With DFT-PBEsol, we obtain for the (110) facet of Ni$_3$Te$_2$Se$_4$ [C2/m] (14.4 Å thick) a work function of 5.1 eV.

With DFT (LDA), we obtain for a (10$\bar{1}$0)-oriented film of Zr$_6$AlAs$_2$ (thickness ≈ 13 Å, indices referred to the ordered cell) a work function of 3.8 eV.

With DFT-HSE06, we obtain for the (010) surface of CaLaNiCu [Amm2] (7.9 Å film) a work function of 3.0 eV.

Calculations on the (100) facet of LaPtAlSi$_2$ [I4mm] (13.0 Å thick) with rev-vdW-DF2 yield a work function of 4.0 eV.